DFT results

r2SCAN+rVV10 gives the reaction O-WF5* + AlEt3 → O-WEtF4* + AlEt2F (ligand swap with a co-reactant; following O-H* + WF6 → O-WF5* + HF; the grafted W is bonded to one O of the surface) on α-cristobalite SiO2(101) surface with a single-silanol density of 4.9 nm⁻² (A = 1.63 nm² per surface cell) an interatomic distance of the newly created W-C bond in the reaction product of 2.11 angstrom.